Simulation summary

| formula | case | theory | remark | core-level Ga 2p3/2 binding-energy shift (relative to the substrate's own line) [eV] |
|---|---|---|---|---|
| bare β-Ga2O3(010) | surface Ga atom (bonded to 3 O, and to C of the adsorbate; 0.1 Å above the adsorbate-free surface's top heavy atom) beside reacted AlMe2Cl (split into CH3AlCl (on Ga and O) and CH3 (on Ga)), coverage 0.73 per nm² | PBEsol ΔSCF on r²SCAN+rVV10 geometries | its lab check passed, but had no case like this; the surface is metastable, as it has a lower form; other products may be lower | -0.19 |